* NbSiC₂ (112̄0) (#186), 4.8 Å thick: DFT-LDA (remark: doubtful: the average over energy may be far from the value at the Fermi level itself, and can even change the other way) average DOS within approximately ±0.2 eV of the Fermi level 0.223 states/eV per atom